DFT results

| compound | system | theory | remark | shortest bond from adsorbate Cl to surface Mo [Å] | longest Si-H bond length within the adsorbate [Å] | Si-Cl bond length within the adsorbate [Å] |
|---|---|---|---|---|---|---|
| SiH3Cl/Si-terminated Mo3Si(110) with an Mo precoverage of 17.7 nm⁻² | slab cell with a surface area of 1.35 nm² | rev-vdW-DF2 | an adsorbed state may be short-lived; it may split as it lands | 2.54 | 1.49 | 2.15 |